HSE06 band edges on the r²SCAN+rVV10 line-up predicts that the Ta/o-Hf0.5Zr0.5O2/Ta stack in short circuit ((001)-oriented Pca2_1 film, (110)-oriented metal) (8 cation layers thick, ordered alloy, bcc Ta strained to match the film, abrupt interfaces, single domain, polarization referenced to cubic fluorite) (remark: this method missed its lab check) has an electron barrier (interface that the polarization points away from) of 1.64 eV, an electron barrier (interface that the polarization points toward) of 2.01 eV, a hole barrier (interface that the polarization points away from) of 4.14 eV and a hole barrier (interface that the polarization points toward) of 3.77 eV. r2SCAN predicts that aluminum interstitial in amorphous TeO2 (q = +3, average of the lowest-energy sites of the cells) (remark: this method missed its lab check; a learned potential made the glass) has a distance from Al to its nearest atom of 1.76 Å. r²SCAN+rVV10 gives ethanol adsorbed on amorphous SiO2 with a methylated surface, used as a model of SiOCH, having 2.8 Si-CH3 and 1.4 OH per square nanometer (in-plane cell area 1.45 nm²) (remark: one patch of a glass that a learned potential made; the slab may have a lower form) a change in the cell's dipole moment on adsorption (positive if its positive end points outward) of 0.07 e Å, a zero-point correction to the adsorption energy of 0.06 eV and a harmonic entropy of adsorption (250 °C, 1 bar) of -157 J/(mol K). r²SCAN+rVV10 predicts that a freestanding Hf0.5Zr0.5O2 membrane with (010) faces and 6 cation layers, derived from the polar oIII polymorph (Pca2_1) ([001] polar axis, Hf and Zr on alternating atomic planes, HCl adsorbed on both surfaces at 1 per 27 Å² each) (remark: not checked against measurements) has a surface stress along the cell's 5.06 Å edge (positive if tensile) of -2.24 N/m, a surface stress perpendicular to the cell's 5.06 Å edge (positive if tensile) of -0.28 N/m and a magnitude of the shear surface stress along the cell's 5.06 Å edge of 1.71 N/m. rev-vdW-DF2//r²SCAN+rVV10 predicts that the etch step *RuO + *F → RuOF(g) (the Ru is an adatom, and takes F from the terrace) on Ru(0001) bearing 1.0 terrace F per nm² (1.01 nm² slab cell) (remark: not checked against measurements; a higher saddle may lie on the way; the saddle may be that of another motion) has an activation barrier of 0.33 eV. optB88-vdW//rev-vdW-DF2 gives *HN(CH3)2 → *N(CH3)2 + *H on NbSi2(10-12) (Si-terminated) (remark: the same calculation in rev-vdW-DF2 missed its lab check) an activation barrier from the adsorbed reactant of 0.92 eV and an energy of the transition state relative to the gas-phase reactant of -0.27 eV. r2SCAN gives an In atom (bonded to 5 O and 1 H; to 6 O without the defect; 1.79 Å from the defect) at an O vacancy holding one H (charge -1; as H on metal; the missing O was bonded to 2 In and 1 Ga; nearest metals Ga at 1.5 Å, In at 2.0 Å, In at 2.4 Å, Ga at 3.0 Å and Ga at 3.4 Å) in a-In-Ga-O (cation ratio In:Ga = 1:2) (remark: not checked against measurements; a learned potential made the glass; metals trap two of the electrons, and in HSE06 such forms are almost never as stable as charge +1; without the cell's charged background, about 0.2 eV higher per unit of positive charge; with the core hole its sign may differ) an initial-state In 1s binding-energy shift (relative to its element's mean in the defect-free film) of 0.10 eV and an initial-state In 1s binding-energy shift (relative to the same atom without the defect) of -0.20 eV. RPBE-D3//r²SCAN+rVV10 gives SiI4 adsorbed on clean Si(100)-(2×2), primitive cell, buckled dimers (coverage 0.85 per nm², reacted: split into SiI2 (on Si) and 2 × I (on Si), 2 I-Si bonds opened) (remark: the same calculation in r2SCAN+rVV10 missed its lab check; other products may be lower) a reactive adsorption energy from the gas (negative if exothermic) of -3.65 eV. r2SCAN predicts that N-substituted Si3Ge (P-4m2, 4.17% of the Si sublattice, dopant concentration 1.5×10²¹ cm⁻³) (ordered alloy, periodic array of neutral dopants, site beside 4 Si, at the undoped r2SCAN lattice, site symmetry m, no spin-orbit coupling) (remark: not checked against measurements; another form is close in energy, and other methods may prefer it; other states lie between the host-like edges) has a calculated change in the band gap on doping (between the host-like band edges) of 0.094 eV. HSE06 at r²SCAN's lattice gives a nearest-neighbor Si_C–Vac_C pair in 4H-SiC [P63mc, hexagonal] (4H polytype, charge +2, C1 symmetry, local vibrational mode: the 2nd highest of 2, in a phonon gap) (remark: its lab check passed, but had no case like this) a harmonic wavenumber of 650 cm-1. HSE06 + one-dimensional multiphonon theory gives a Pt_Ga center in gallium nitride GaN (total magnetization (μB): 3 for q = 0, 2 for q = -1) (remark: the carrier changes its orbital on the way; from an extrapolated curve; such values missed their lab check badly, and real capture can be far faster) a direct multiphonon capture cross-section at 300 K (electron capture at charge 0) of 2.8e-15 cm², a direct multiphonon capture cross-section at 150 K (electron capture at charge 0) of 3.5e-15 cm², a direct multiphonon capture cross-section at 450 K (electron capture at charge 0) of 2.3e-15 cm², a direct multiphonon capture coefficient at 300 K (electron capture at charge 0) of 7.3e-08 cm³/s and an activation energy of the capture cross-section near 300 K (electron capture at charge 0) of -0.01 eV. LAK on r²SCAN geometries predicts that an O atom (bonded to 2 In and 1 Ga; 3.22 Å from the defect) at an O vacancy (charge +2; the missing O was bonded to 2 In and 1 Ga; nearest metals In at 2.3 Å, Ga at 2.9 Å, In at 3.0 Å, Ga at 3.7 Å and Ga at 3.8 Å) in amorphous InGaZnO4 (remark: such values missed their lab check; a learned potential made the glass) has a quadrupole coupling C_Q of ¹⁷O of 5.26 MHz. RPBE//rev-vdW-DF2 gives Ti(NH3)Br2* → Ti(HBr)(NH2)Br* on N/Ti-terminated TiN(100) an activation barrier from the adsorbed reactant of 1.62 eV. r2SCAN predicts that an O atom (bonded to 2 In and 1 Ga; 2.97 Å from the defect) at an O vacancy holding one H (charge -1; as H on metal; the missing O was bonded to 3 In and 1 Ga; nearest metals In at 1.8 Å, In at 2.4 Å, Ga at 2.6 Å, In at 3.5 Å and In at 3.6 Å) in amorphous mixed oxide of indium, gallium and zinc in the atomic proportions 2:1:1 (remark: not checked against measurements; a learned potential made the glass; it may ionize in a larger cell; metals trap two of the electrons, and in HSE06 such forms are almost never as stable as charge +1; includes a lasting rearrangement of the glass; without the cell's charged background, about 0.2 eV higher per unit of positive charge; with the core hole its sign may differ) has an initial-state O 1s binding-energy shift (relative to its element's mean in the defect-free film) of 0.09 eV and an initial-state O 1s binding-energy shift (relative to the same atom without the defect) of 0.08 eV. r²SCAN+rVV10 with HSE06 band edges + a polaron self-interaction correction predicts that Zn at the B position in h-BN [No. 194] (remark: the host's gap may be too narrow; this method missed its lab check) has a transition level above valence band (0/-1) of 2.54 eV and a transition level below conduction band (0/-1) of 2.97 eV. HSE06-D3(BJ)//r²SCAN+rVV10 predicts that the etch step CH3Cl(g) → CH3 (on 1 O) + Cl (on 1 Sn) (CH3Cl breaking its C-Cl bond) on bare rutile SnO2(110) (1.29 nm² cell) (remark: sensitive to the slab's thickness) has a calculated gap of the thin slab with its surface states (before the step) of 2.39 eV, a highest occupied level of the slab (before the step, relative to vacuum) of -8.66 eV, a lowest unoccupied level of the slab (before the step, relative to vacuum) of -6.28 eV, a calculated gap of the thin slab with its surface states (at the transition state) of 2.24 eV and a calculated gap of the thin slab with its surface states (with the products adsorbed) of 2.32 eV. DD-RSH-CAM gives a Zn_Si center in zircon-type HfSiO4 a transition level above valence band (-1/-2) of 2.87 eV and a transition level below conduction band (-1/-2) of 5.99 eV. PBE0-D3(BJ)/SMD//B3LYP-D4 gives the aqueous reaction SiF3-N(SiH3)2 + F⁻ + NH4⁺ (Si–N cleavage, silicon nitride cluster model) (3 additional explicit water molecules, 1 M preassociated etchant, associative pathway) (remark: this method missed its lab check; the change with temperature is unreliable; ωB97M-V's Si-N barriers are far below those from measured etch rates) a log10 of the Eyring rate per bond in s⁻¹ (80 °C, 1 mol/L of preassociated etchant) of 6.1. PBEsol predicts that Co at the Σ5 (310)[001] symmetric tilt grain boundary in bcc Nb (one solute atom per 0.86 nm²) (remark: the same calculation in r2SCAN missed its lab check; the two sides sheared, so it depends on the coverage) has a segregation energy from a substitutional site in bulk Nb (negative if bound) (most stable site) of -0.87 eV. scalar-relativistic MP2 gives an isolated system of one neutral manganese atom and one neutral tin atom (lowest-energy state found, separate α and β spatial orbitals) (remark: unlike r2SCAN's) a net number of unpaired spins (1.1 Å apart) of 3, a net number of unpaired spins (1.4 Å apart) of 5 and a net number of unpaired spins (1.6 Å apart) of 3. PBEsol gives polar o-HfO2 co-doped on the cation sublattice with La (3.12%) and Nb (3.12%) (fully relaxed, single Hf30LaNbO64 SQS) (remark: not checked against measurements) a Hill bulk modulus of 212 GPa and a Hill shear modulus of 108 GPa. HISS predicts that one added water molecule (whole or as two hydroxyls) in amorphous In-Zn oxide (In:Zn = 1:5) (at a site beside a void where it rests at charge 0 as two hydroxyls, with O bonded to Zn at 1.94 Å, Zn at 2.08 Å, Zn at 2.12 Å, and O bonded to Zn at 1.95 Å, Zn at 1.99 Å, Zn at 2.44 Å, Fermi level at the conduction band minimum, against water vapour) (remark: a learned potential made the glass; not checked against measurements, and a related check on crystals missed; without dispersion; one site in one model; includes a lasting rearrangement of the glass) has a formation energy (charge 0) of -1.62 eV. ωB97M-V//ωB97X-D3(BJ) predicts that the gas-phase dissociation acnac → CH3CCHC(O)CH3 + NMe (parent molecule: the neutral radical of the 4-methylamino-3-penten-2-onato ligand) (remark: not checked against measurements) has a bond dissociation energy at 0 K of 4.07 eV. r²SCAN-D4//ωB97X-D3(BJ) predicts that the gas-phase dissociative ionization e⁻ + Ir(hfac)(CO)2 → Ir(hfac)(CO)⁺ + CO + 2 e⁻ (hfac: hexafluoroacetylacetonato) (remark: not checked against measurements) has a thermochemical threshold energy at 0 K of 11.63 eV.